r2SCAN on HSE06 geometries run on monoclinic O₂Zr, Co at the Zr position, charge +1, spin 2, about C1 symmetry, nucleus: Zr with 7 O at 2.04 to 2.28 Å, 3.15 Å from the atom with the most spin (remark: not checked against measurements; a lower, rearranged state exists; the ground state is unsure) finished: ⁹¹Zr quadrupole coupling constant C_Q = -27.0 MHz